HSE06 on r²SCAN geometries predicts that an O atom (bonded to 3 In; 3.01 Å from the defect) at interstitial H (charge -1; as a hydroxyl; nearest metals In at 2.6 Å, In at 2.7 Å, In at 2.8 Å, In at 2.9 Å and In at 2.9 Å) in amorphous InZnO_x (In/Zn = 5/1) (remark: such values missed their lab check; a learned potential made the glass; it may ionize in a larger cell; metals trap two of the electrons, and in HSE06 such forms are almost never as stable as charge +1; includes a lasting rearrangement of the glass) has a quadrupole coupling C_Q of ¹⁷O of 5.38 MHz.
DFT-r2SCAN predicts that Si (Fd-3m) doped with 1.56 at.% substitutional Ga (7.7×10²⁰ cm⁻³) (periodic array of neutral dopants, at the undoped r2SCAN lattice, no spin-orbit coupling) (remark: not checked against measurements) has a dopant scattering potential for holes (rms matrix element times cell volume, between states 0.58 Å⁻¹ apart and 0.29 eV from the band edge) of 73 eV Å³.
CCSD(T)//ωB97X-D3(BJ) gives gas-phase abstraction from MoO$_{2}$I$_{2}$ by atomic hydrogen to form MoO$_{2}$I and HI (remark: the same calculation in ωB97M-V missed its lab check on transition metals' reaction enthalpies) a reaction enthalpy at 298 K of -13.2 kJ/mol.
a mean-field microkinetic model on optB88-vdW//rev-vdW-DF2 (worse than guessing on published processes) predicts that thermal (plasma-free) ALD of Ru on Ru(0001), Ru(tmm)(CO)$_{3}$ + (CH$_{3}$)$_{3}$CNH$_{2}$ chemistry (doses: 10 Pa for 2 s then 100 Pa for 10 s, with 5 s purges, tmm: trimethylenemethane) (remark: this model missed its lab check; the model has no sink for the precursor's carbon, so any that stays limits growth; no growth of Ru, with solid C favoured; that may be false, as this functional puts deposition too far uphill) has a net Ru growth per cycle (100 °C) of 0.00 atoms/nm² and a net Ru growth per cycle (200 °C) of 0.00 atoms/nm².
dielectric-dependent range-separated hybrid r²SCAN gives free-standing h-BN monolayer with an In adatom (remark: the electrons may not be bound; the conduction band edge is a weakly bound state; such values missed their lab check) a transition level below conduction band (0/-1) of 0.92 eV.
rev-vdW-DF2 predicts that SiCl on Co(0001) (0.85 nm² cell) (remark: the program warned about an electronic state) has a work function (8.2 per nm²) of 5.00 eV and a mean Bader charge per adsorbate (8.2 per nm²) of 0.37 e.
r²SCAN+rVV10 gives the reaction RuCp2 → Ru(C5H5)* + C5H5* (RuCp2 = bis(cyclopentadienyl)ruthenium) on bare NiAl(110) (0.92 nm² cell) (remark: this method missed its lab check on barriers; a higher saddle may lie on the way; a lower path may exist; other bonds change too; the saddle covers only part of the step) an activation barrier (from the adsorbed state) of 1.58 eV and a transition-state energy (relative to the separated reactants) of 0.93 eV.
r²SCAN-D4//ωB97X-D3(BJ) predicts that the dissociative (e,2e) reaction of gas-phase MoO$_{2}$Br$_{2}$ leading to neutral MoO$_{2}$Br and the Br⁺ ion (remark: not checked against measurements) has a thermochemical threshold energy at 0 K of 15.60 eV.
rev-vdW-DF2 gives CH$_{3}$CH(CH$_{2}$)CH$_{3}$ adsorbed on the Al/Co termination of CoAl(110) (remark: this method missed its lab check) a formation energy (against CH4(g) and H2(g)) of 1.97 eV.
r²SCAN ΔSCF on r²SCAN+rVV10 geometries gives a Cl atom (in Cl3Mo; bonded to Mo, and to 2 Mo of the surface) of the adsorbed product of the step MoCl4* → MoCl3* + Cl* (earlier: MoCl5 dissociates at its bond to Cl) on bare (110)-oriented molybdenum surface (coverage 0.89 per nm²) (remark: not checked against measurements; the product may have lower forms) a core-level Cl 2p3/2 binding-energy shift (relative to Cl bonded to H in gaseous HCl, after adding the adsorbate-free surface's work function) of -3.59 eV, an initial-state part of the Cl 2p3/2 shift (relative to Cl bonded to H in gaseous HCl, after adding the adsorbate-free surface's work function) of 0.69 eV and a final-state (screening) part of the Cl 2p3/2 shift (relative to Cl bonded to H in gaseous HCl, after adding the adsorbate-free surface's work function) of -4.28 eV.
HSE06 ΔSCF on r²SCAN geometries predicts that an In atom (with a share of the trapped electrons; neighbours O at 2.08, 2.11, 2.21 and 2.42 Å; nearest metal In at 2.91 Å; 3.49 Å from the defect) at interstitial H (charge -1; as a hydroxyl; nearest metals Ga at 2.4 Å, In at 2.4 Å, Zn at 2.6 Å, In at 2.8 Å and In at 3.1 Å) in amorphous InGaZnO_x (In/Ga/Zn molar ratio 10/1/1) (remark: not checked against measurements; a learned potential made the glass; metals trap two of the electrons, and in HSE06 such forms are almost never as stable as charge +1; includes a lasting rearrangement of the glass; without the cell's charged background, about 0.2 eV higher per unit of positive charge) has a core-level In 3d binding-energy shift (relative to its element's mean in the defect-free film) of -0.20 eV.
B2GP-PLYP-D3(BJ)//ωB97X-D3(BJ) gives the gas-phase dissociative ionization e⁻ + Ru(allyl)2(cod) → Ru(allyl)(cod)⁺ + allyl + 2 e⁻ (cod: 1,5-cyclooctadiene) (remark: not checked against measurements) a thermochemical threshold energy at 0 K of 8.98 eV.
r²SCAN+rVV10 gives the etch step (*N)2SiF2 + HF(g) + iPrOH(g) → (*N)SiF3 + *NH + CH3(CH(CH3)(OH))(g) (HF breaking the Si-N back bond, with iPrOH as the proton's relay; once the site has reacted with 1 HF; the site also has a dative bond to *NH2) on (0001) surface of β-Si$_{3}$N$_{4}$ terminated by NH$_{2}$ (6.0 nm⁻²) and NH (6.0 nm⁻²) (1.50 nm² cell) (remark: this method missed its lab check on barriers; a lower path may exist) a transition-state energy (relative to the separated reactants) of -0.32 eV and a reverse barrier (from the adsorbed products) of 0.99 eV.
rev-vdW-DF2//r²SCAN+rVV10 predicts that the reaction O-H* + HfCpCl3 → O-Hf(C5H5)Cl2* + HCl (HfCpCl3 = trichloro(cyclopentadienyl)hafnium) on TiN(111) surface with a full O monolayer at bulk-continuation N sites, one in three O present as O-H (0.93 nm² cell) (remark: r2SCAN+rVV10 missed its lab check on barriers; a lower path may exist; other bonds change too) has an activation barrier (from the adsorbed state) of 0.87 eV and a transition-state energy (relative to the separated reactants) of 0.06 eV.
r²SCAN + Landauer transport gives Mn at the Σ5 (210)[001] symmetric tilt grain boundary in fcc Rh (substituting for Rh, 1.24 solute atoms per nm²) (remark: this method missed its lab check on pure metals' clean boundaries; what a magnetic solute adds depends strongly on the functional; may not be converged) a specific resistance added to the clean boundary's of 0.051 fΩ m², a specific resistance of 0.360 fΩ m², a mean electron reflection probability of 45.9 % and a Landauer conductance per area of 1.275 ×10¹⁵ S/m².
r²SCAN+rVV10 gives a freestanding (001)-oriented monoclinic HfO$_{2}$ (P21/c) thin film with a thickness of 6 cation layers (bare) (remark: not checked against measurements) a mean cation Bader charge in cation layer 1 (counted from the surface, mean of both faces) of 2.59 e, a mean cation Bader charge in cation layer 2 (counted from the surface, mean of both faces) of 2.65 e and a mean cation Bader charge in cation layer 3 (counted from the surface, mean of both faces) of 2.65 e.